Calculated properties

According to LDA, rhombohedral PbSiC₃ in R-3m, no. 166 has a density of states N(E) averaged over approximately EF ± 0.2 eV of 0.109 states/eV per atom.
At the r²SCAN level, cubic MgZrIrCo in F-43m, no. 216 (-1.5% (110) biaxial strain) shows a density of states N(E) averaged over approximately EF ± 0.2 eV of 0.262 states/eV per atom, a Fermi-surface average of vF of 3.378 10⁵ m/s, a strain energy per atom of 7.222 meV/atom and an average of the two in-plane principal stresses (tension taken as positive) of -5.069 GPa.
According to GGA-PBEsol, monoclinic V₂Au in C2/m, no. 12 has a density of states N(E) averaged over approximately EF ± 0.2 eV of 0.986 states/eV per atom, an isotropic shear modulus μ (Hill approximation) of 62.34 GPa, a Young's modulus (Voigt–Reuss–Hill average) of 168.7 GPa, a Poisson's ratio (Voigt–Reuss–Hill average) of 0.353, a longitudinal sound velocity vl (polycrystalline) of 4.872 km s⁻¹ and a vt (polycrystal) of 2.322 km s⁻¹.
At the LDA (VWN) level, hexagonal TiTe₂ in P6₃mc, no. 186 (+1.5% (0001) biaxial strain) shows a density of states N(E) averaged over approximately EF ± 0.2 eV of 0.540 states/eV per atom.
At the GGA-PBEsol level, hexagonal Ti₄ZnC₂S in P-6m2, no. 187 shows a density of states N(E) averaged over approximately EF ± 0.2 eV of 0.523 states/eV per atom, an isotropic shear modulus μ (Hill approximation) of 93.52 GPa, a Young's modulus (Voigt–Reuss–Hill average) of 233.2 GPa, an elastic modulus C11 of 324.6 GPa, an elastic modulus C12 of 80.85 GPa and an elastic modulus C13 of 76.49 GPa.
At the HSE12s level, orthorhombic CuZn₂Al in Pmm2, no. 25 shows a density of states N(E) averaged over approximately EF ± 0.2 eV of 0.208 states/eV per atom and a Fermi-surface average of vF of 10.21 10⁵ m/s.
At the WC level, orthorhombic Ti₃NbC₃N in Amm2, no. 38 shows a density of states N(E) averaged over approximately EF ± 0.2 eV of 0.330 states/eV per atom.
At the AM05+SOC level, hcp Pb in P63/mmc shows a density of states N(E) averaged over approximately EF ± 0.2 eV of 0.631 states/eV per atom and a Fermi-surface average of vF of 9.695 10⁵ m/s.
According to OFR2, orthorhombic NbTaMo₄ in Cmm2, no. 35 has a density of states N(E) averaged over approximately EF ± 0.2 eV of 0.549 states/eV per atom.
At the LDA level, WAs2 in C2/m (-1.2% biaxial strain in the (010) plane) shows a density of states N(E) averaged over approximately EF ± 0.2 eV of 0.397 states/eV per atom.
At the GGA-PBEsol level, orthorhombic V₂B₃ in Cmcm, no. 63 (+2% equibiaxial strain in (001), other strain components zero) shows a density of states N(E) averaged over approximately EF ± 0.2 eV of 0.409 states/eV per atom, a strain energy per atom of 14.39 meV/atom and an average of the two in-plane principal stresses (tension taken as positive) of 13.46 GPa.
At the GGA-PBEsol level, LaRuSn3 in I4mm shows a density of states N(E) averaged over approximately EF ± 0.2 eV of 0.414 states/eV per atom, an isotropic shear modulus μ (Hill approximation) of 31.04 GPa, a Young's modulus (Voigt–Reuss–Hill average) of 83.19 GPa, an elastic modulus C11 of 141.3 GPa, an elastic modulus C12 of 51.82 GPa and an elastic modulus C13 of 66.22 GPa.